Simulation summary

| Compound | Space group | System | Method | Remark | Result |
|---|---|---|---|---|---|
| A-La2O3 | - | (H(i) + O(i)) complex | r2SCAN | the host may rearrange around H_i–O_i(-3); H_i–O_i(-3) may not be converged | transition level above valence band (-1/-3) 2.95 eV |
| CuAu-I ordered InGaAs2 | - | Va(In), ordered alloy structure | r2SCAN | v_In can rearrange into a lower defect; at or just beyond a band edge in HSE06 | transition level above valence band (-2/-3) 0.50 eV |
| KBi4F13 | I-4 | K on Bi's site | HSE06 | further charges may be stable | transition level above valence band (-1/-2) 0.86 eV; transition level below conduction band (-1/-2) 5.75 eV |
| barium magnesium niobium oxide (Ba3MgNb2O9) | P-3m1 | Ti(Nb) | HSE06 | - | transition level above valence band (+1/-1) 0.97 eV; transition level below conduction band (+1/-1) 3.31 eV |
| barium silver palladium fluoride (BaAg2PdF6) | C2/m | K(Ba) | r2SCAN with HSE06 band edges | - | transition level above valence band (0/-1) 1.20 eV; transition level below conduction band (0/-1) 2.09 eV |
| beta-Si3N4 | P6_3/m | (Hf(Si) + Mg(Si)) complex | PBE0 | - | transition level above valence band (0/-1) 1.19 eV; transition level above valence band (-1/-2) 1.93 eV |
| α-Al2O3 | R-3c | C on Al's site next to a vacancy of Al | r2SCAN | C_Al–v_Al(-3) may not be converged; C_Al–v_Al(-4) may not be converged | transition level above valence band (-3/-4) 5.59 eV |
| copper zinc aluminum selenide (CuZn2AlSe4) | I-42m | Al(Zn) | HSE06 | - | transition level above valence band (+1/0) 2.21 eV; transition level below conduction band (+1/0) 0.02 eV |
| CaFe2O4-type SrIn2O4 | - | Li(Sr) | DD-RSH-CAM | - | transition level above valence band (+1/-1) 1.94 eV; transition level below conduction band (+1/-1) 2.66 eV |
| Cu2CdGeTeSe3 | Cm | In(Cd) | DD-RSH-CAM | further charges may be stable | transition level above valence band (+1/0) 1.06 eV; transition level below conduction band (+1/0) 0.00 eV |
| Ti2O(PO4)2 | P-1 | Va(Ti), Wyck. 2i, x/a = 0.14, y/b = 0.38, z/c = 0.31 | HSE06 | - | transition level above valence band (+2/+1) 1.35 eV; transition level below conduction band (+2/+1) 3.45 eV; transition level above valence band (-1/-2) 2.67 eV; transition level below conduction band (-1/-2) 2.13 eV; transition level above valence band (-2/-4) 3.49 eV; transition level below conduction band (-2/-4) 1.30 eV |
| NaY(PO4)F | C2/m | Cr(Y) | HSE06 | further charges may be stable | transition level above valence band (-2/-3) 7.11 eV; transition level below conduction band (-2/-3) 0.41 eV |
| wurtz-stannite Ag2CdSiS4 | - | In(Cd) | DD-RSH-CAM | further charges may be stable | transition level above valence band (+1/-1) 2.25 eV; transition level below conduction band (+1/-1) 0.50 eV |
| calcium silver bismuth sulfide (Ca2AgBiS4) | Fmm2 | vanadium on the Ca site | HSE06 | - | transition level above valence band (+1/0) 0.27 eV; transition level below conduction band (+1/0) 1.04 eV |
| orthorhombic MgGeN2 | Pna21 | Mg vacancy | r2SCAN with HSE06 band edges | - | transition level above valence band (-1/-2) 2.07 eV; transition level below conduction band (-1/-2) 2.07 eV |
| Cu4SiP8 | I41/a | C on P's site, site 16f at 0.15 0.48 0.1 | r2SCAN with HSE06 band edges | - | transition level above valence band (0/-1) 0.07 eV; transition level below conduction band (0/-1) 1.85 eV |